Computed values

Cu3VP2 (P21); DFT-r2SCAN; enthalpy of formation: -0.31 eV per atom
TaTi3Ba4O12 (P4/mmm); DFT-r2SCAN; enthalpy of formation: -3.37 eV per atom
Li4Mn3CrP4O16 (Pm); DFT-HSE06; enthalpy of formation: -2.38 eV per atom
ZrOs3 (Pm-3m); DFT-r2SCAN; enthalpy of formation: -0.02 eV per atom
Sn2InAgSiN4 (P21/c); r²SCAN+rVV10; enthalpy of formation: -0.22 eV per atom
CrNi2CuO6 (P1); r²SCAN+U; enthalpy of formation: -1.32 eV per atom
CaBa4Ge (R-3m); DFT-r2SCAN; enthalpy of formation: -0.15 eV per atom
CaOs2O6 (Pnma); r²SCANh; enthalpy of formation: -1.68 eV per atom